Calculated properties

diamond cubic Si [Fd-3m], Ga on Si's site next to a vacancy of Si, charge -1, spin 1, about C3v symmetry, nucleus: Si with 4 Si at 2.35 to 2.37 Å, 2.37 Å from the atom with the most spin, mean of 6 alike by DD-PBE0 on HSE06 geometries (remark: the isotropic part lacks core polarization) → ²⁹Si Fermi contact term -8.17 MHz, axial component b of the ²⁹Si hyperfine tensor (A∥ = a + 2b) -2.20 MHz